First-principles data

Q: What does PBE+SOC give for aluminum antimonide (AlSb) (F-43m, #216) (biaxial ε_∥ = +3%, (001) plane)?
A: The strain energy E_s is 12.44 meV per atom and the mean biaxial stress (tension positive) is 2.141 GPa.